DFT results

| Crystal | Symmetry | Functional | Result |
|---|---|---|---|
| C6H5ClN2O | P21/c | r²SCAN+SOC | spin splitting of the valence band 0.00 meV; k-linear spin-splitting coefficient of the valence band 0.00 eV Å; spin splitting of the conduction band 0.00 meV; spin-splitting coefficient αCB 0.00 eV Å |
| SrYAuS3 | Cmcm | r²SCAN+SOC | spin splitting of the valence band 0.00 meV; k-linear spin-splitting coefficient of the valence band 0.00 eV Å; spin splitting of the conduction band 0.00 meV; spin-splitting coefficient αCB 0.00 eV Å |
| monoclinic MoKSbO₅ | P2₁/c, monoclinic | r²SCAN+SOC | spin splitting of the valence band 0.00 meV; k-linear spin-splitting coefficient of the valence band 0.00 eV Å; spin splitting of the conduction band 0.00 meV; spin-splitting coefficient αCB 0.00 eV Å |
| Ca3MgBr2Cl6 | C2/m | r²SCAN+SOC | spin splitting of the valence band 0.00 meV; k-linear spin-splitting coefficient of the valence band 0.00 eV Å; spin splitting of the conduction band 0.00 meV; spin-splitting coefficient αCB 0.00 eV Å |
| rhombohedral Y₂SeF₄ | R3̄m, rhombohedral | r²SCAN+SOC | spin splitting of the valence band 0.00 meV; k-linear spin-splitting coefficient of the valence band 0.00 eV Å; spin splitting of the conduction band 0.00 meV; spin-splitting coefficient αCB 0.00 eV Å |
| double perovskite YBa₂SbO₆ | - | r²SCAN+SOC | spin splitting of the valence band 0.00 meV; k-linear spin-splitting coefficient of the valence band 0.00 eV Å; spin splitting of the conduction band 0.00 meV; spin-splitting coefficient αCB 0.00 eV Å |
| orthorhombic V₂CdBaO₇ | Pnma, orthorhombic | r²SCAN+SOC | spin splitting of the valence band 0.00 meV; k-linear spin-splitting coefficient of the valence band 0.00 eV Å; spin splitting of the conduction band 0.00 meV; spin-splitting coefficient αCB 0.00 eV Å |
| triclinic La₂Sb₂O₇ | P1, triclinic | r²SCAN+SOC | spin splitting of the valence band 6 meV; k-linear spin-splitting coefficient of the valence band 0.06 eV Å; spin splitting of the conduction band 0.00 meV; spin-splitting coefficient αCB 0.10 eV Å |
| orthorhombic SnPaLiS₄ | Imma, orthorhombic | r²SCAN+SOC | spin splitting of the valence band 0.00 meV; k-linear spin-splitting coefficient of the valence band 0.00 eV Å; spin splitting of the conduction band 0.00 meV; spin-splitting coefficient αCB 0.00 eV Å |
| monoclinic C₃H₆Br₂Cu₂N₆ | P2₁/m, monoclinic | r²SCAN+SOC | spin splitting of the valence band 0.00 meV; k-linear spin-splitting coefficient of the valence band 0.00 eV Å; spin splitting of the conduction band 0.00 meV; spin-splitting coefficient αCB 0.00 eV Å |
| triclinic C₁₀H₉NO₃S | P1̄, triclinic | r²SCAN+SOC | spin splitting of the valence band 0.00 meV; k-linear spin-splitting coefficient of the valence band 0.00 eV Å; spin splitting of the conduction band 0.00 meV; spin-splitting coefficient αCB 0.00 eV Å |
| C10H8F3LiN4O | P-1 | r²SCAN+SOC | spin splitting of the valence band 0.00 meV; k-linear spin-splitting coefficient of the valence band 0.00 eV Å; spin splitting of the conduction band 0.00 meV; spin-splitting coefficient αCB 0.00 eV Å |
| rhombohedral SnCu₂Cl₆ | R3̄, rhombohedral | r²SCAN+SOC | spin splitting of the valence band 0.00 meV; k-linear spin-splitting coefficient of the valence band 0.00 eV Å; spin splitting of the conduction band 0.00 meV; spin-splitting coefficient αCB 0.00 eV Å |
| monoclinic GaK₃Se₃ | P2₁/c, monoclinic | r²SCAN+SOC | spin splitting of the valence band 0.00 meV; k-linear spin-splitting coefficient of the valence band 0.00 eV Å; spin splitting of the conduction band 0.00 meV; spin-splitting coefficient αCB 0.00 eV Å |
| monoclinic Mg(ClO₃)₂·2H₂O | P2₁/c, monoclinic | r²SCAN+SOC | spin splitting of the valence band 0.00 meV; k-linear spin-splitting coefficient of the valence band 0.00 eV Å; spin splitting of the conduction band 0.00 meV; spin-splitting coefficient αCB 0.00 eV Å |
| rhombohedral PbBaNa₂Br₆ | R3, rhombohedral | r²SCAN+SOC | spin splitting of the valence band 85 meV; spin splitting of the conduction band 86 meV; spin-splitting coefficient αCB 0.31 eV Å |
| trigonal ZnTe | P3̄m1, trigonal | r²SCAN+SOC | spin splitting of the valence band 0.00 meV; k-linear spin-splitting coefficient of the valence band 0.00 eV Å; spin splitting of the conduction band 0.00 meV; spin-splitting coefficient αCB 0.00 eV Å |
| hexagonal Sr₃Na₃SbAs₂ | P6̄2m, hexagonal | r²SCAN+SOC | spin splitting of the valence band 0.00 meV; spin splitting of the conduction band 0.00 meV |
| triclinic C₁₂H₁₄N₂S₆ | P1̄, triclinic | r²SCAN+SOC | spin splitting of the valence band 0.00 meV; k-linear spin-splitting coefficient of the valence band 0.00 eV Å; spin splitting of the conduction band 0.00 meV; spin-splitting coefficient αCB 0.00 eV Å |
| C8H10CdK2N2 | C2/c | r²SCAN+SOC | spin splitting of the valence band 0.00 meV; k-linear spin-splitting coefficient of the valence band 0.00 eV Å; spin splitting of the conduction band 0.00 meV; spin-splitting coefficient αCB 0.00 eV Å |
| orthorhombic TaAcCeN₄ | Cmcm, orthorhombic | r²SCAN+SOC | spin splitting of the valence band 0.00 meV; k-linear spin-splitting coefficient of the valence band 0.00 eV Å; spin splitting of the conduction band 0.00 meV; spin-splitting coefficient αCB 0.00 eV Å |
| triclinic C₉H₁₀N₂O₅ | P1̄, triclinic | r²SCAN+SOC | spin splitting of the valence band 0.00 meV; k-linear spin-splitting coefficient of the valence band 0.00 eV Å; spin splitting of the conduction band 0.00 meV; spin-splitting coefficient αCB 0.00 eV Å |
| trigonal SnLi₂Cl₆ | P3̄1m, trigonal | r²SCAN+SOC | spin splitting of the valence band 0.00 meV; k-linear spin-splitting coefficient of the valence band 0.00 eV Å; spin splitting of the conduction band 0.00 meV; spin-splitting coefficient αCB 0.00 eV Å |
| orthorhombic AcTeI | Pmmn, orthorhombic | r²SCAN+SOC | spin splitting of the valence band 0.00 meV; k-linear spin-splitting coefficient of the valence band 0.00 eV Å; spin splitting of the conduction band 0.00 meV; spin-splitting coefficient αCB 0.00 eV Å |